According to PBEsol at r²SCAN's lattice, O_i-Hf_Al in corundum (Al2O3) (charge +1, C1 symmetry, local vibrational mode: the 2nd highest of 2, mainly a stretch of Al-O) (remark: its lab check passed, but had no case like this; may lie within the host's longitudinal optical band) has a harmonic frequency of 900 cm^-1.